Simulation summary

r2SCAN run on (110)-oriented Mo3Ti surface [Fm-3m], 8.8 Å thick layer finished: work function φ = 4.48 eV
PBEsol run on (100)-oriented PtTe5 surface [P2/m], 5.1 Å thick layer finished: work function φ = 4.92 eV